Formula  System  Functional  Remark  Result
Al2O3/4H-SiC(0001) interface  Al atom (bonded to 5 O at 1.88 to 2.05 Å; 4.1 Å from the defect's centre; 2.1 Å into the amorphous Al2O3 from the interface at the Si face (0001) of 4H-SiC) at interstitial H (charge +1; 4.0 Å into the amorphous Al2O3 from the interface at the Si face (0001) of 4H-SiC) in a stack  PBEsol ΔSCF on HSE06 geometries  atoms' shifts narrowly missed their lab check; one small model of the interface; the frozen core made Al's shifts 12% off in test molecules  core-level Al 2p binding-energy shift (relative to the same atom without the defect) 0.42 eV; initial-state part of the Al 2p shift (relative to the same atom without the defect) 0.43 eV; final-state (screening) part of the Al 2p shift (relative to the same atom without the defect) -0.01 eV
amorphous Ga-Zn oxide (Ga:Zn = 1:1)  Zn atom (with a share of the trapped electrons; neighbours O at 1.95, 1.98 and 2.08 Å; nearest metal Ga at 2.37 Å; 4.7 Å from the defect) at an O vacancy holding one H (charge -1; as H on metal; the missing O was bonded to 1 Ga and 2 Zn; nearest metals Zn at 1.5 Å, Zn at 2.1 Å, Ga at 2.7 Å, Ga at 2.9 Å and Ga at 3.4 Å)  r2SCAN  not checked against measurements; a learned potential made the glass; metals trap two of the electrons; without the cell's charged background, about 0.2 eV higher per unit of positive charge; with the core hole its sign may differ  initial-state Zn 1s binding-energy shift (relative to its element's mean in the defect-free film) 0.04 eV; initial-state Zn 1s binding-energy shift (relative to the same atom without the defect) -0.20 eV
amorphous In-Ga mixed oxide with a molar In-to-Ga ratio of 2:1  Ga atom (bonded to 4 O; 3.19 Å from the defect) at interstitial H (charge -1; as H on metal; nearest metals In at 1.8 Å, In at 2.0 Å, In at 2.1 Å, Ga at 3.2 Å and In at 3.5 Å)  LAK on r2SCAN geometries  such values missed their lab check; a learned potential made the glass; usually not the lowest form at this charge  quadrupole coupling C_Q of ⁷¹Ga 7.3 MHz
extra germanium atom in porous organosilicate glass (SiCOH) with a 2:3 methyl-to-Si ratio  q = +2 e, Fermi level in mid-gap, arithmetic mean over the global-minimum sites of the cells  DD-PBE0 on r2SCAN geometries  not checked against measurements; the glass is a bond-switching model  solution energy (against a free Ge atom) -0.30 eV
zinc blende GaN with Ca on 16.7% of the cation sites and Nb on 8.33% of the cation sites  stress-free, one quasi-random Ga36Ca8Nb4N48 cell  r2SCAN  not checked against measurements  lattice constant a 4.651 Å
(101) surface of α-cristobalite SiO2 with 4.9 Q³ silanols/nm²  band of the O-H stretch of weakly hydrogen-bonded OH bonded to Si and Zr (one mode per cell) at the reacting site after the step Zr-O-H* + HfCl4 → Zr-O-HfCl3* + HCl (earlier: ZrCl4 binds at O-H and loses Cl as HCl, then H2O replaces the grafted group's Cl with OH, releasing HCl (three times)), supercell cross-section 1.6 nm²  PBEsol  not checked against measurements; the product may have lower forms  infrared intensity (per cell, field normal to the surface) 2.0 km/mol
Si(001)–Al2O3 interface  O atom (bonded to 1 Si at 1.61 Å and 1 Al at 1.76 Å with an angle of 131°; 3.0 Å from the defect's centre; 0.2 Å into the amorphous Al2O3 from the interface) at a Si dangling bond (backed by two Si and one O) with P in place of the Si (charge -1; spin moment 1 μB; 0.8 Å into the Si from the interface) in a stack  HSE06 ΔSCF  atoms' shifts narrowly missed their lab check; one small model of the interface; the mean of any spin-split line; includes a wider rearrangement of the stack  core-level O 1s binding-energy shift (relative to the same atom without the defect) -1.19 eV
amorphous In-Ga-Zn oxide (In:Ga:Zn = 1:1:4)  O atom (bonded to 2 In and 2 Zn; 3.00 Å from the defect) (the higher in coupling of 2 such) at an O vacancy holding one H (charge +1; as H on metal; the missing O was bonded to 2 In and 2 Zn; nearest metals In at 1.9 Å, Zn at 2.0 Å, Zn at 2.2 Å, In at 3.0 Å and Ga at 3.0 Å)  r2SCAN  such values missed their lab check; a learned potential made the glass  quadrupole coupling C_Q of ¹⁷O 3.38 MHz; field-gradient asymmetry η 0.72